Simulation summary

When Nb2Be17 [R-3m] is calculated with r2SCAN with spin–orbit coupling (remark: The undoped crystal's own electrons and holes change the coefficient by 10 μV/K or more up to 10²¹ per cm³ at 300 K, up to 10²¹ at 600 K and up to 10²¹ at 900 K, and the second set's often at heavier doping and lower temperature too. Those values hang on the overlap, and on giving electrons and holes the same relaxation time), the a-axis electrical conductivity per relaxation time σ/τ of the undoped material at room temperature is 380 ×10¹⁸ per Ω m s, the a-axis electrical conductivity per relaxation time σ/τ of the undoped material at 600 K is 370 ×10¹⁸ per Ω m s, the a-axis electrical conductivity per relaxation time σ/τ of the undoped material at 900 K is 350 ×10¹⁸ per Ω m s, the σ_c/τ (undoped, 300 K) is 430 ×10¹⁸ per Ω m s, the σ_c/τ (undoped, 600 K) is 420 ×10¹⁸ per Ω m s and the σ_c/τ (undoped, 900 K) is 410 ×10¹⁸ per Ω m s.
We ran r2SCAN with spin–orbit coupling on Cd5ZnO6 [C2/m] (remark: The undoped crystal's own electrons and holes change the coefficient by 10 μV/K or more up to 10¹⁹ per cm³ at 300 K, up to 10²⁰ at 600 K and up to 10²⁰ at 900 K, and the second set's often at heavier doping and lower temperature too. Those values, of which some even have their sign reversed, hang on the gap, and on giving electrons and holes the same relaxation time. r2SCAN usually makes a gap too narrow. HSE06 gives these bands a gap of 1.02 eV) and found that its largest principal value of the undoped σ/τ tensor at room temperature is 0.10 ×10¹⁸ per Ω m s, its largest principal value of the undoped σ/τ tensor at 600 K is 1.6 ×10¹⁸ per Ω m s, its largest principal value of the undoped σ/τ tensor at 900 K is 4.4 ×10¹⁸ per Ω m s, its undoped conductivity-to-relaxation-time ratio in the second most conductive principal direction at room temperature is 0.095 ×10¹⁸ per Ω m s, its undoped conductivity-to-relaxation-time ratio in the second most conductive principal direction at 600 K is 1.5 ×10¹⁸ per Ω m s and its undoped conductivity-to-relaxation-time ratio in the second most conductive principal direction at 900 K is 4.3 ×10¹⁸ per Ω m s.
We ran HSE06 with spin–orbit coupling on BiTe2 [C2/m] and found that its largest principal value of the undoped σ/τ tensor at room temperature is 0.13 ×10¹⁸ per Ω m s, its largest principal value of the undoped σ/τ tensor at 600 K is 1.4 ×10¹⁸ per Ω m s, its largest principal value of the undoped σ/τ tensor at 900 K is 4.2 ×10¹⁸ per Ω m s, its undoped conductivity-to-relaxation-time ratio in the second most conductive principal direction at room temperature is 0.060 ×10¹⁸ per Ω m s, its undoped conductivity-to-relaxation-time ratio in the second most conductive principal direction at 600 K is 0.76 ×10¹⁸ per Ω m s and its undoped conductivity-to-relaxation-time ratio in the second most conductive principal direction at 900 K is 2.7 ×10¹⁸ per Ω m s.
We ran HSE06 with spin–orbit coupling on β-LiAl [Fd-3m] and found that its intrinsic conductivity per unit relaxation time (σ/τ) at room temperature is 110 ×10¹⁸ per Ω m s, its intrinsic conductivity per unit relaxation time (σ/τ) at T = 600 K is 120 ×10¹⁸ per Ω m s and its intrinsic conductivity per unit relaxation time (σ/τ) at T = 900 K is 130 ×10¹⁸ per Ω m s.
When ZnGaAsS [R3m] is calculated with r2SCAN with spin–orbit coupling, the intrinsic conductivity per unit relaxation time (σ/τ) at T = 900 K is 0.00060 ×10¹⁸ per Ω m s.
When BeCdGe2P4 [I-4] is calculated with HSE06 with spin–orbit coupling, the a-axis electrical conductivity per relaxation time σ/τ of the undoped material at 900 K is 0.00023 ×10¹⁸ per Ω m s and the σ_c/τ (undoped, 900 K) is 0.00019 ×10¹⁸ per Ω m s.
When β-HgS [F-43m] is calculated with r2SCAN with spin–orbit coupling (remark: The undoped crystal's own electrons and holes change the coefficient by 10 μV/K or more up to 10¹⁹ per cm³ at 300 K, up to 10²⁰ at 600 K and up to 10²⁰ at 900 K, and the second set's often at heavier doping and lower temperature too. Those values, of which some even have their sign reversed, hang on the gap, and on giving electrons and holes the same relaxation time. r2SCAN usually makes a gap too narrow. HSE06 gives these bands a gap of 0.37 eV), the intrinsic conductivity per unit relaxation time (σ/τ) at room temperature is 0.62 ×10¹⁸ per Ω m s, the intrinsic conductivity per unit relaxation time (σ/τ) at T = 600 K is 1.9 ×10¹⁸ per Ω m s and the intrinsic conductivity per unit relaxation time (σ/τ) at T = 900 K is 3.5 ×10¹⁸ per Ω m s.
We ran r2SCAN with spin–orbit coupling on AuSn2As3 [Cc] (remark: The undoped crystal's own electrons and holes change the coefficient by 10 μV/K or more up to 10²⁰ per cm³ at 300 K, up to 10²⁰ at 600 K and up to 10²¹ at 900 K, and the second set's often at heavier doping and lower temperature too. Those values, of which some even have their sign reversed, hang on the overlap, and on giving electrons and holes the same relaxation time. r2SCAN can close a real gap. HSE06 gives these bands no gap) and found that its intrinsic conductivity per relaxation time σ/τ at room temperature along the least conductive axis is 17 ×10¹⁸ per Ω m s, its intrinsic conductivity per relaxation time σ/τ at 600 K along the least conductive axis is 21 ×10¹⁸ per Ω m s and its intrinsic conductivity per relaxation time σ/τ at 900 K along the least conductive axis is 28 ×10¹⁸ per Ω m s.
We ran HSE06 with spin–orbit coupling on SrBiO3 [C2/c] and found that its intrinsic conductivity per unit relaxation time (σ/τ) at T = 900 K is 0.0052 ×10¹⁸ per Ω m s.
We ran r2SCAN with spin–orbit coupling on CrB-type vanadium monoboride (remark: The undoped crystal's own electrons and holes change the coefficient by 10 μV/K or more up to 10²¹ per cm³ at 300 K, up to 10²¹ at 600 K and up to 10²¹ at 900 K, and the second set's often at heavier doping and lower temperature too. Those values, of which some even have their sign reversed, hang on the overlap, and on giving electrons and holes the same relaxation time. r2SCAN can close a real gap. HSE06 gives these bands no gap) and found that its σ_c/τ (undoped, 300 K) is 380 ×10¹⁸ per Ω m s, its σ_c/τ (undoped, 600 K) is 370 ×10¹⁸ per Ω m s and its σ_c/τ (undoped, 900 K) is 360 ×10¹⁸ per Ω m s.
We ran r2SCAN with spin–orbit coupling on Ag2SiP2 [I-42d] (remark: The undoped crystal's own electrons and holes change the coefficient by 10 μV/K or more up to 10¹⁸ per cm³ at 600 K and up to 10¹⁹ at 900 K, and the second set's often at heavier doping and lower temperature too. Those values, of which some even have their sign reversed, hang on the gap, and on giving electrons and holes the same relaxation time. r2SCAN usually makes a gap too narrow. HSE06 gives these bands a gap of 0.62 eV) and found that its a-axis electrical conductivity per relaxation time σ/τ of the undoped material at room temperature is 0.0014 ×10¹⁸ per Ω m s, its a-axis electrical conductivity per relaxation time σ/τ of the undoped material at 600 K is 0.11 ×10¹⁸ per Ω m s, its a-axis electrical conductivity per relaxation time σ/τ of the undoped material at 900 K is 0.60 ×10¹⁸ per Ω m s, its σ_c/τ (undoped, 300 K) is 0.0011 ×10¹⁸ per Ω m s, its σ_c/τ (undoped, 600 K) is 0.080 ×10¹⁸ per Ω m s and its σ_c/τ (undoped, 900 K) is 0.41 ×10¹⁸ per Ω m s.
We ran r2SCAN with spin–orbit coupling on pyrite-type palladium diantimonide (remark: The undoped crystal's own electrons and holes change the coefficient by 10 μV/K or more up to 10²¹ per cm³ at 300 K, up to 10²¹ at 600 K and up to 10²¹ at 900 K, and the second set's often at heavier doping and lower temperature too. Those values hang on the overlap, and on giving electrons and holes the same relaxation time. HSE06 gives these bands no gap) and found that its intrinsic conductivity per unit relaxation time (σ/τ) at room temperature is 150 ×10¹⁸ per Ω m s, its intrinsic conductivity per unit relaxation time (σ/τ) at T = 600 K is 150 ×10¹⁸ per Ω m s and its intrinsic conductivity per unit relaxation time (σ/τ) at T = 900 K is 160 ×10¹⁸ per Ω m s.